Computed values

Q: What does r²SCAN give for the (101̄0) facet of huntite-type DyAl₃(BO₃)₄?
A: The E_surf is 1.72 J/m^2.

Task: estimate the r2SCAN+rVV10 result for the (001) surface of BeCdSn2As4 (I-42m).
Answer: E_surf 0.87 J/m^2

Task: estimate the AMSET without the carriers' screening of phonons (r2SCAN's bands fitted to HSE06's, with spin-orbit coupling) result for SnSi₂S₆ (No. 15).
Answer: AMSET-calculated hole mobility μh at 600 K 2 cm² V⁻¹ s⁻¹, maximum p-type power factor at 600 K from AMSET 2.8 μW/(cm K²), p-type Seebeck coefficient S (10¹⁹ cm⁻³, 600 K, AMSET) 495 μV K⁻¹, figure of merit zT at 600 K and optimal hole doping, using an assumed value of κl 0.16, μh (AMSET, 600 K, second-best axis) 2 cm² V⁻¹ s⁻¹ and polar optical phonon scattering rate of holes in the pure crystal at 600 K 382.8 per ps

Task: estimate the r²SCAN result for Sc3SbS2 (C2/c).
Answer: shear modulus μ 51 GPa and Young's modulus 129 GPa

Task: estimate the time-dependent r2SCAN result for Ti₃PdAl₄ (No. 123).
Answer: TDDFT principal electron energy-loss peak position 17.0 eV

Task: estimate the r²SCAN result for the (0 2 1) facet of Ca₃Ag₂Sn₃ (No. 63).
Answer: electron work function 2.77 eV

Task: estimate the r2SCAN with the gap of VASP's r2SCAN, with independent particles result for Nd₆RuO₁₂ (No. 148) (gap: own, wavelength: 248, period: 100, width: 30, height: 150).
Answer: film RI at 248 nm 2.47 and 248 nm k value of the film 0.42

Q: What does Boltzmann equation in r2SCAN give for BiInS₂ (No. 166) (temperature: 300)?
A: The mean phonon Γ/ω (r2SCAN, 300 K) is 15.5 %.

Q: What does r2SCAN+rVV10 give for Ba3ThTe7 (Imm2)?
A: The compression modulus is 34 GPa.

Q: What does r²SCAN give for the (1 0 0) facet of NbN (No. 225)?
A: The E_surf is 1.22 J/m^2.

Task: estimate the r2SCAN+rVV10 result for IrSbSe₄ (No. 12).
Answer: maximum directional lattice thermal conductivity at 300 K from the Boltzmann transport equation with r2SCAN 25.80 W m⁻¹ K⁻¹

Task: estimate the r2SCAN+rVV10 result for Ca₅Bi₃ (No. 193) (remark: the magnetic order is undecided).
Answer: net magnetic moment μ 0.12 Bohr magnetons per atom

Q: What does HSE give for cubic Sc₂O₃ (No. 206)?
A: The formation energy is -3.74 eV/atom.
Measurements on it find a formation enthalpy of -1910.6 kJ/mol.

Q: What does r²SCAN give for Ga2Ge4O10(O2) (P-1)?
A: The ε∞ (r2SCAN) is 2.94.

Task: estimate the Boltzmann equation in r2SCAN+U result for MgNiSi₂O₆ (No. 15) (remark: without scattering by spins).
Answer: κ_lat anisotropy ratio (max/min) at 300 K from BTE calculations using r2SCAN with a Hubbard U correction 2.02, minimum over directions of the lattice thermal conductivity κl at 300 K from Boltzmann transport using r2SCAN with a Hubbard U correction 9.25 W m⁻¹ K⁻¹ and average lattice thermal conductivity at 300 K (r2SCAN+U) 12.8 W m⁻¹ K⁻¹

Task: estimate the r2SCAN's bands fitted to HSE06's (with spin-orbit coupling) result for CdP₄ (No. 14).
Answer: HSE06+SOC band gap of the bands used 0.95 eV

Task: estimate the r²SCAN result for the (1 1 1) facet of HfNb₂Mo (No. 225).
Answer: electron work function 3.54 eV

Task: estimate the r²SCAN result for Ca₂LaGeN (No. 123).
Answer: compression modulus 70 GPa

Q: What does r²SCAN give for Mn₃SnH (No. 221)?
A: The formation energy is -0.10 eV/atom.

Q: What does r²SCAN give for Tc₂MnSi (No. 225)?
A: The calculated density is 8.96 g/cc, the ΔE vs. competing phases is -100 meV per atom, the cohesive energy of the solid is 5.53 eV/atom and the N(EF) is 0.47 per eV per atom.

Q: What does HSE give for ZrGe₂O₆ (No. 136) (temperature: 300)?
A: The lattice thermal conductivity along the most conductive direction at 300 K from the Boltzmann transport equation with HSE06 is 12.42 W m⁻¹ K⁻¹, the average lattice thermal conductivity without isotope scattering at 300 K from the Boltzmann transport equation using HSE06 is 11.16 W m⁻¹ K⁻¹, the proportion of heat-carrying phonon scattering due to 4-phonon interactions at 300 K (Peierls-Boltzmann equation, HSE06 hybrid functional) is 3.3 %, the thermal-conductivity-weighted median phonon mean free path at 300 K from HSE06 BTE calculations is 18.2 nm, the κ_lat (a axis, 300 K, HSE06 BTE) is 10.20 W m⁻¹ K⁻¹ and the lattice thermal conductivity along the b axis at 300 K from the Boltzmann transport equation with HSE06 is 10.20 W m⁻¹ K⁻¹.

Task: estimate the r²SCAN result for ScTi3N4 (Cmmm).
Answer: calculated density 5.15 g/cc, ΔE vs. competing phases 11 meV per atom, cohesive energy of the solid 6.64 eV/atom and N(EF) 0.38 per eV per atom

Q: What does r2SCAN+rVV10 give for the (1 1 3) facet of Cs₂In₇Sb (No. 115)?
A: The E_surf is 0.54 J/m^2.

Q: What does HSE give for NaNb₃O₈ (No. 14)?
A: The computed band gap Eg is 4.63 eV.